Computed values

Formula; Space group; System; Functional; Remark; Result
amorphous In-Ga-Zn oxide (In:Ga:Zn = 5:1:3); -; "O atom (bonded to 4 In; 3.38 Å from the defect) at an O vacancy holding one H (charge -1; as H on metal; the missing O was bonded to 1 Ga and 2 Zn; nearest metals In at 1.6 Å, In at 1.8 Å, Zn at 1.9 Å, Zn at 3.5 Å and In at 3.6 Å)"; r²SCAN; "such values missed their lab check; a learned potential made the glass; it may ionize in a larger cell; metals trap two of the electrons, and in HSE06 such forms are almost never as stable as charge +1"; "quadrupole coupling C_Q of ¹⁷O 1.47 MHz; field-gradient asymmetry η 0.45"
bare Co(0001) substrate; -; ordered monolayer of the phosphonic acid C12H27O3P (R-PO(OH)2 → RPO3H* + ½ H2, R = dodecyl), areal density 3.17 nm⁻², 1-molecule supercell; rev-vdW-DF2; -; "number of gauche bonds in the tails 0 per cell; mean number of bonds to the surface 2 per molecule; mean bond length from the molecule's O to the surface's Co 2.00 Å"
amorphous Al2O3 with 7.2 OH/nm²; -; "reaction Mo(CO)6 → Mo(CO)5* + CO at a full inhibitor layer of pyridine (bound by pyridine → pyridine*; 0.9 per nm²), in-plane cell area 1.11 nm²"; optB88-vdW//r2SCAN+rVV10; "not checked against measurements; one patch of a glass that a learned potential made; the slab has a lower form"; "transition-state energy (relative to the separated reactants) -0.03 eV; activation barrier (from the adsorbed state) 1.00 eV; reaction energy (from the separated reactants to the adsorbed products) -0.59 eV; reaction energy (from the separated reactants to the separated products) -0.21 eV"
iridium (Ir); #225; N–vacancy complex, vacancies in thermal equilibrium, NH3 and H2 partial pressures of 1 bar each, neglecting compound formation; RPBE on rescaled r2SCAN geometries; not checked against measurements; "log10 of the solubility in N atoms per host atom (100 °C) -56.7; log10 of the solubility in N atoms per host atom (400 °C) -30.5; log10 of the solubility in N atoms per host atom (800 °C) -18.1"
β-Si3N4; P63/m; C on Si's site next to interstitial H, net spin 0 μB at charge +1 and 1 μB at charge 0; DD-r2SCAN; "one charge is never the lowest (negative U); such values missed their lab check"; "relaxation energy (charge +1, from the geometry of charge 0) 1.33 eV; relaxation energy (charge 0, from the geometry of charge +1) 1.07 eV"
gaseous MoH2F2⁺; -; doublet, rearranged, cation of: difluorodihydridomolybdenum; PBE0-D3(BJ)//ωB97X-D3(BJ); -; electronic energy of the quartet relative to the doublet 0.07 eV
gas-phase reaction Hf(CH3O)3Cp + Si(OH)2(OSiH3)2 → Hf(OSi(OH)(OSiH3)2)(CH3O)2Cp + CH3OH; -; "second reactant: a molecular model of a geminal silanol; surface modeled: silica"; transition-state theory with Eckart tunneling on ωB97M-V//ωB97X-D3(BJ); "not checked against measurements; overstated, as the saddle lies below the reactants"; "log10 of the rate constant in cm³ molecule⁻¹ s⁻¹ (100 °C, high-pressure limit) -12.2; log10 of the rate constant in cm³ molecule⁻¹ s⁻¹ (200 °C, high-pressure limit) -13.6; log10 of the rate constant in cm³ molecule⁻¹ s⁻¹ (300 °C, high-pressure limit) -14.4; log10 of the rate constant in cm³ molecule⁻¹ s⁻¹ (400 °C, high-pressure limit) -14.9"
tBuNH2 adsorbed on bare W(110); -; molecularly adsorbed at 0.88 per nm²; vdW-DF2; the same calculation in r2SCAN+rVV10 missed its lab check; adsorption energy (negative if bound) -1.03 eV
m-zirconium oxide; -; H_{i}-H_{i} complex, charge -1, spin 1/2, about C1 symmetry, nucleus: H with 2 Zr at 1.92 to 2.07 Å and 2 O at 2.17 Å, part of the defect, 3.63 Å from the atom with the most spin; DD-PBE0 on HSE06 geometries; this charge is never the stable one; "isotropic ¹H hyperfine coupling a -1.07 MHz; axial ¹H hyperfine coupling b (A∥ = a + 2b) 1.00 MHz; net spin on the atom (in its Voronoi cell) 0.002 electrons"
Br-covered Si(100) at 8.5 Br atoms/nm², starting from the clean p(2×2) buckled-dimer surface; -; removal of one surface atom as SiBr3(g), 1.18 nm² slab cell; r2SCAN+rVV10; "not checked against measurements; a rebuilt layer, which a real surface needn't reach; an upper bound"; removal energy (at the easiest site found, with any ligands taken from the surface) 2.33 eV
the gas-phase ion-pair formation e⁻ + CoO(OH) → CoO⁺ + OH⁻ + e⁻; -; -; B2GP-PLYP-D3(BJ)//ωB97X-D3(BJ); not checked against measurements; thermochemical threshold energy at 0 K 10.91 eV
vacancy-compensated La-doped Pca2₁ Hf0.5Zr0.5O2, La on 6.25% of cation sites and vacancies on 1.56% of O sites; -; single-domain (001) epitaxial film at -3% in-plane biaxial strain, single Hf15Zr15La2O63 SQS, 1 ∥ long axis, 3 ∥ polarization defined relative to the fluorite phase; r²SCAN; not checked against measurements; "elastic constant C11 420 GPa; elastic constant C22 361 GPa; elastic constant C33 396 GPa; elastic constant C23 155 GPa; elastic constant C13 147 GPa; elastic constant C12 188 GPa"
zinc blende gallium(III) arsenide; #216; As_{Ga} defect, total magnetic moment 0 μB for q = +2 and 1 μB for q = +1; r2SCAN + one-dimensional multiphonon theory with HSE06 coupling; "from an extrapolated curve; other routes probably dominate; such values missed their lab check badly, and real capture can be far faster"; direct multiphonon capture cross-section at 300 K (electron capture at charge +2) 2.5e-20 cm²
the aqueous cleavage of the Si-C bond of Si(OSiH3)2(OH)-CH3 (a cluster model of a low-k organosilicate) by F⁻; -; 3 further explicit waters, etchant at 1 mol/L, associative path; r2SCAN-D4/SMD//B3LYP-D4; this method missed its lab check; "Gibbs energy barrier at 25 °C (largest rise from the reactants or any minimum reached first) 158.7 kJ/mol; log10 of the Eyring rate per bond in s⁻¹ (25 °C, 1 mol/L of etchant) -15.0"
the Σ11 (332)[1-10] symmetric tilt grain boundary in fcc Ag; -; -; LAK + Landauer transport; the same calculation in r2SCAN missed its lab check; "specific resistance 0.162 fΩ m²; mean electron reflection probability 12.4 %; Landauer conductance per area 0.7636 ×10¹⁵ S/m²"
interstitial of W within the atomic layer of unsupported monolayer 2H-WSSe (Janus); -; -; r2SCAN+rVV10 + spin-orbit coupling; "the same atoms are lower as another defect; such values missed their lab check"; "transition level above valence band (+1/0) -0.12 eV; transition level below conduction band (+1/0) 1.70 eV; transition level relative to the vacuum level (+1/0) -5.55 eV"